Computed values

Si: the Si(001) surface with 3 O added, structure b0fbe0
functional: PBEsol
energy relative to the initial configuration: 0.80 eV